MnPd11 (space group Immm) / PET-OMat-S (machine-learned potential) (remark: not the ground state) / lowest optical phonon frequency at Γ (imaginary shown as negative) 76.74 cm^-1
SrRu2O6 (space group P-31m), -0.75% biaxial strain in the (11-20) plane / r2SCAN / average volume per atom 13.5 Å3/atom
In7P6Sb (space group Cm) / GFN1-xTB (tight binding) / average volume per atom 27.5 Å3/atom
Mg4Sn3S7 (space group Imm2) / PBEsol / computed minimum direct band gap 0.660 eV
GeI3 (space group R-3) / HSE06+D3 / computed E_g 2.89 eV
NiAgCu2 (space group P2/m), (100)-plane biaxial strain: +2% / SCAN / D(E) averaged from about 0.2 eV below to about 0.2 eV above E_F 0.477 states/eV per atom / average electron speed at the Fermi level 5.355 10⁵ m/s / strain energy 6.336 meV atom⁻¹ / average in-plane normal stress (+ tensile, − compressive) 4.849 GPa
GeBi2Se2Te2 (space group R-3m) / LDA (remark: doubtful: the average over energy may be far from the value at the Fermi level itself, and can even change the other way) / D(E) averaged from about 0.2 eV below to about 0.2 eV above E_F 0.375 states/eV per atom
Co2Pt (space group P-3m1), (0001)-plane biaxial strain: +1% / MEAM (force field) / average volume per atom 12.9 Å3/atom
Hf3S2Se2Te2 (space group P3m1), shear strain of +1.8% between the [1-100] and [0001] directions / rev-vdW-DF2 / computed E_g 0.00 eV
RbUO3Cl (space group P2_1/m), +3% strain along the [100] axis, no transverse cell relaxation / r²SCAN+SOC / strain energy 2.874 meV atom⁻¹ / longitudinal stress in uniaxial tension (+) or compression (−) 1.388 GPa
BaLaFeTiO6 (space group I-4) / vdW-DF2 (remark: not the ground state) / maximum atom-resolved spin moment 3.877 μ_B
ScTaNb (space group P3m1) / WC / computed E_g 0.00 eV